Within r2SCAN+rVV10 on rescaled r2SCAN geometries, the F–vacancy complex in hexagonal zirconium (P6₃/mmc, hexagonal) (relative to the vacancy-free host, F adjacent to 5 Zr, HF as F source and H₂ as by-product) (remark: not checked against measurements) is found to have an energy of solution ΔE_sol (ZPE not included) of 0.32 eV and a solution energy E_sol with r²SCAN ZPE of 0.25 eV.
Within rev-vdW-DF2 on r2SCAN+rVV10 geometries, one triplet O2 molecule in amorphous Al3O3N (at one cell's lowest site, centred 2.18 Å from the nearest atom of the undisturbed glass, closest contact O to Al 2.16 Å) (remark: not checked against measurements; a learned potential made the glass; the search can miss sites where the gas takes an electron or reacts; the gas is partly an ion, which semilocal DFT favours; another electronic state may be lower) is found to have a solution energy E_sol (gas-phase reference, negative = bound) of 1.17 eV.
Within PBE0-D3(BJ) on r2SCAN+rVV10 geometries, one Kr atom in Ta₂O₅ glass (at the minimum-energy site of one simulation cell, centre 2.58 Å from the closest atom of the guest-free glass, closest contact Kr···O = 2.81 Å) (remark: not checked against measurements; a learned potential made the glass) is found to have a solution energy E_sol (gas-phase reference, negative = bound) of 0.57 eV.
Within PBEsol on r2SCAN geometries, Mn on Ti's site in TiB2 (P6/mmm) (remark: not checked against measurements; may not be converged with the cell's size) is found to have a defect formation energy of dissolved Mn, chemical potentials fixed by bulk Mn and bulk Ti of 3.21 eV.
Within r2SCAN+rVV10 on r2SCAN geometries, molybdenum interstitial in amorphous Zr₂Al₂O₇ (charge state q = +5, electron chemical potential at midgap, average over the cells' most stable sites) (remark: not checked against measurements; a learned potential made the glass) is found to have a formation energy in the Mo-rich limit (bulk Mo reference) of 1.57 eV and a solution energy relative to a free Mo atom of -4.41 eV.
Within DFT-r2SCAN, ruthenium in an interstitial position (Ruᵢ) in hexagonal niobium disilicide (P6₂22, hexagonal) (remark: not checked against measurements) is found to have a Ru defect formation energy (reference: elemental bulk Ru) of 2.43 eV.
Palladium-site ruthenium (Ru_{Pd}) in hexagonal dipalladium silicide (P6̄2m, hexagonal) (lowest of the nonequivalent sites, elemental-reference or zero-vacancy-energy bounds for the rich limits, equilibrium with other compounds disregarded) was studied in optB86b-vdW on r2SCAN geometries (remark: not checked against measurements), where its solution energy of Ru under Pd-rich conditions, relative to bulk Ru equals 0.83 eV and its solution energy of Ru under Si-rich conditions, relative to bulk Ru equals -0.18 eV.
Within RPBE on r2SCAN geometries, lanthanum interstitial in amorphous Ta₅₀Si₂₀N₃₀ (initially placed in the largest voids and relaxed, averaged over sites) (remark: not checked against measurements; a learned potential made the glass; an estimate, as the glass settled further at some sites) is found to have a formation energy in the La-rich limit (bulk La reference) of 0.83 eV.
Silicon-site potassium (K_{Si}) in cubic nickel disilicide (Fm3̄m, cubic) was studied in optB86b-vdW on r2SCAN geometries (remark: not checked against measurements), where its defect formation energy of dissolved K, chemical potentials fixed by bulk K and bulk Si equals 3.94 eV.
Phosphorus in an interstitial position (Pᵢ) in orthorhombic dinickel silicide (Pnma, orthorhombic) (most stable site, P takes a site of Si and pushes that atom out, P next to 9 Ni, host Ni/Si displaced off the lattice sites, P taken from PH3 with release of H2) was studied in PBEsol on rescaled r2SCAN geometries (remark: not checked against measurements; the lowest interstitial has a host atom off its site, which may take a high barrier to reach; in the undisturbed crystal it would dissolve less, bind to vacancies more strongly and perhaps move faster), where its energy of solution ΔE_sol (ZPE not included) equals 3.04 eV and its solution energy E_sol with r²SCAN ZPE equals 2.88 eV.
Within DFT-r2SCAN, rhodium-site indium (In_{Rh}) in cubic rhodium aluminide (Pm3̄m, cubic) (remark: not checked against measurements; may not be converged with the cell's size) is found to have a defect formation energy of dissolved In, chemical potentials fixed by bulk In and bulk Rh of 4.53 eV.
Interstitial Nb in Ti3SiC2 (P63/mmc) was studied in PBEsol on r2SCAN geometries (remark: not checked against measurements; a lower, disordered structure isn't counted; it pushes an atom of Ti off its site), where its Nb defect formation energy (reference: elemental bulk Nb) equals 2.54 eV.
Br at a vacancy trap on the N sublattice of hexagonal tantalum(III) nitride (P6̄2m, hexagonal) (5 Ta and 6 N around Br, counting N vacancy formation relative to pure N, Br supplied by HBr with loss of H₂) was studied in r2SCAN+rVV10 on rescaled r2SCAN geometries (remark: not checked against measurements), where its energy of solution ΔE_sol (ZPE not included) equals 9.73 eV and its solution energy E_sol with r²SCAN ZPE equals 9.76 eV.
Within DFT-r2SCAN, an extra In atom in amorphous Ni50Ta50 (relaxed from the largest voids, mean over sites) (remark: not checked against measurements; a learned potential made the glass) is found to have a formation energy in the In-rich limit (bulk In reference) of 1.10 eV and a transition-state solution energy for the easiest hop, relative to bulk indium of 2.90 eV.
Chlorine in an interstitial position (Clᵢ) in cubic RuTi (Pm3̄m, cubic) (lowest-energy site, Cl coordinated by 2 Ru and 4 Ti, Cl from HCl with H₂ as by-product) was studied in PBEsol on rescaled r2SCAN geometries (remark: not checked against measurements), where its energy of solution ΔE_sol (ZPE not included) equals 5.71 eV and its solution energy E_sol with r²SCAN ZPE equals 5.74 eV.
Within PBEsol on r2SCAN geometries, gallium in an interstitial position (Gaᵢ) in orthorhombic rhodium monosilicide (Pnma, orthorhombic) (remark: not checked against measurements; it pushes an atom of Si off its site) is found to have a Ga defect formation energy (reference: elemental bulk Ga) of 2.50 eV.